DFT results

Task: estimate the r2SCAN+rVV10 result for a free-standing (111) film of 2 cation layers cut from polar orthorhombic (Pca21) HfO2 (polar axis c, in-plane lattice relaxed, with areas as cut, bare, faces named by its polarization as cut) (remark: not checked against measurements; the film left that phase as it relaxed, and what it became depends on the search).
Answer: mean bond length of O bound to 3 cations (at the polarization's positive face) 2.11 Å, mean Bader charge of O bound to 3 cations (at the polarization's positive face) -1.31 e, mean bond length of O bound to 4 cations (at the polarization's positive face) 2.16 Å and mean Bader charge of O bound to 4 cations (at the polarization's positive face) -1.34 e

Task: estimate the r²SCAN result for interstitial hydrogen diffusion in 3C-SiC (path: the lowest for long-range travel, charge +1) (remark: not checked against measurements).
Answer: migration barrier 0.55 eV, migration volume (positive if pressure raises the barrier) -0.9 Å³, slope of the migration barrier with tensile biaxial strain in the (001) plane (minimum over orientations) -6 meV/%, slope of the migration barrier with tensile biaxial strain in the (001) plane (maximum over orientations) 62 meV/%, slope of the migration barrier with tensile strain under uniaxial stress along [110] (minimum over orientations) -4 meV/% and slope of the migration barrier with tensile strain under uniaxial stress along [110] (maximum over orientations) 70 meV/%

Task: estimate the r2SCAN+rVV10//rev-vdW-DF2 result for acetylacetonate dissociation into CH3CCHC(CH3)O and O on the Al/Co-terminated (110) surface of CoAl (acac: acetylacetonate) (remark: the same calculation in rev-vdW-DF2 missed its lab check; the slab's lower magnetic state isn't used).
Answer: activation barrier from the adsorbed reactant 0.65 eV

Q: What does transition-state theory on rev-vdW-DF2//r2SCAN+rVV10 give for isopropanol adsorbed on amorphous Al2O3 with 7.2 OH/nm² (1.11 nm² surface unit cell, gas-phase pressure of 10 Pa) (remark: not checked against measurements; one patch of a glass that a learned potential made; the slab has a lower form)?
A: The log10 of the equilibrium fractional coverage by the intact molecule, ignoring reactions (250 °C) is -3.3.

Q: What does HSE06 (partly with r2SCAN force constants) + T-matrix and Boltzmann transport give for interstitial Li in diamond cubic Si in Fd-3m (charge +1, no free-carrier scattering, 1e20 defects/cm³) (remark: the same calculation in r2SCAN missed its lab check on dopants that give free carriers)?
A: The reduction of the lattice thermal conductivity at 300 K is 16 % and the added thermal resistivity at 300 K is 1.1 m K/kW.

Task: estimate the r2SCAN+rVV10 with HSE06 band edges result for strontium at the molybdenum position (Sr_Mo) in molybdenite (MoS2) in P6_3/mmc, hexagonal (under the most favourable growth conditions for the dopant, Δμ_Sr = -4.94 eV and Δμ_Mo = -2.97 eV relative to the elemental phases) (remark: a lower state may be missing; not checked against measurements).
Answer: formation energy with Fermi level at valence band top (charge -1) 7.11 eV, formation energy with Fermi level at valence band top (charge -2) 8.04 eV and formation energy with Fermi level in mid gap 6.37 eV

Task: estimate the r²SCAN result for a carbon–lithium defect pair (C_Si–Li_i) in α-quartz SiO2 (defect charge of -1).
Answer: Bader charge of Si (one atom 3.2 Å from the defect's centre) 3.23 e, Bader charge of Si (one atom 3.3 Å from the defect's centre) 3.20 e, Bader charge of O (one atom 3.5 Å from the defect's centre) -1.62 e, Bader charge of O (mean over 2 atoms 3.6 Å from the defect's centre) -1.62 e, Bader charge of O (one atom 3.7 Å from the defect's centre) -1.62 e and Bader charge of O (one atom 3.9 Å from the defect's centre) -1.63 e

Task: estimate the harmonic transition-state theory on optB88-vdW//rev-vdW-DF2 result for Ru(CO)4* → Ru(CO)3* + CO* on Ru/Si-terminated RuSi(110) with the CsCl structure (remark: the same calculation in rev-vdW-DF2 missed its lab check on barriers; an earlier saddle may be higher; it probably has a faster way to split; no saddle was found on the path).
Answer: log10 of the forward rate constant in s⁻¹ (200 °C) 10.1, log10 of the forward rate constant in s⁻¹ (300 °C) 10.7, log10 of the forward rate constant in s⁻¹ (400 °C) 11.2, log10 of the backward rate constant in s⁻¹ (300 °C, per site at unit coverages) 7.2 and log10 of the reaction probability per collision from the gas (300 °C) 0.0

Q: What does LDA on r2SCAN+rVV10 geometries give for the 180° domain wall on (010) in polar orthorhombic (Pca21) ZrO2 (tetragonal pattern unchanged across the wall, polar layers staggered by half a cell, nonpolar axes a and b strained by +1.5% and 0%, respectively) (remark: not checked against measurements)?
A: The wall energy is 305.2 mJ/m² and the barrier for the whole wall to move one step (with oxygen staying in its cation tetrahedron) is 78.6 mJ/m².

Task: estimate the rev-vdW-DF2 result for aniline adsorbed on clean Ru(0001) (0.99 intact molecules per nm²).
Answer: shortest bond from adsorbate C to surface Ru 2.16 Å

Q: What does HSE06 (relaxed in HSE06) give for O-site vacancy in an amorphous InGaZnO4 model cooled at 3 K/ps (168-atom model no. 4, EF = E_CBM, chemical potential from ½O2) (remark: a learned potential made the glass; not checked against measurements)?
A: The formation energy at the most stable site (charge +2) is 1.82 eV and the formation energy at the most stable site (charge 0) is 2.75 eV.

Task: estimate the r2SCAN ΔSCF on r2SCAN+rVV10 geometries result for a C atom (in C6H5CoO; bonded to H, 2 C and Co; one of 5 alike) of the adsorbed product of the step CoCp(CO)2 → Co(C5H5)(CO)* + CO* on adsorbate-free Ir(111) (surface coverage 0.98 nm⁻²) (remark: not checked against measurements; the product may have lower forms).
Answer: core-level C 1s binding-energy shift (relative to C bonded to H, 2 C and Co in gaseous CoCp(CO)2, after adding the adsorbate-free surface's work function) -1.13 eV, initial-state part of the C 1s shift (relative to C bonded to H, 2 C and Co in gaseous CoCp(CO)2, after adding the adsorbate-free surface's work function) 1.26 eV and final-state (screening) part of the C 1s shift (relative to C bonded to H, 2 C and Co in gaseous CoCp(CO)2, after adding the adsorbate-free surface's work function) -2.39 eV

Task: estimate the rev-vdW-DF2 result for interstitially dissolved B in the subsurface region of NiAl(110) terminated by Al and Ni (B areal density 1.4 nm⁻², energetically preferred site in the top 2.15 Å of the solid).
Answer: height of B above the clean surface's top atoms -0.74 Å, distance from B to the nearest Ni 1.97 Å, distance from B to the nearest Al 2.13 Å and Bader charge of B -0.93 e

Q: What does DD-PBE0 on HSE06 geometries give for chromium at the gallium position (Cr_Ga) in wurtzite GaN in P6_3mc, hexagonal (charge 0, spin 3/2, about C1 symmetry, nucleus: Ga with 4 N at 1.95 Å, 3.2 Å from the atom with the most spin)?
A: The quadrupole coupling eQVzz/h of ⁶⁹Ga is -1.75 MHz and the net spin on the atom (in its Voronoi cell) is 0.010 electrons.

Task: estimate the RPBE//rev-vdW-DF2 result for the reaction Ir(EtCp)* → Ir* + (EtCp)* on Al/Ir-terminated IrAl(110) (remark: this method puts whole depositions too far uphill).
Answer: reaction energy (each species adsorbed separately) 1.42 eV

Q: What does r²SCAN give for an O vacancy near the interface of amorphous Al2O3 on amorphous SiO2 (5.9 Å into the amorphous SiO2 from interface 1, at a site bonded to 2 Si) (remark: one site in one model; one charge is only metastable; not converged with the cell's size; the same calculation in HSE06 missed its lab check)?
A: The transition level above valence band of amorphous Al2O3 (0/-1) is 4.59 eV and the transition level above valence band of amorphous Al2O3 (-1/-2) is 5.11 eV.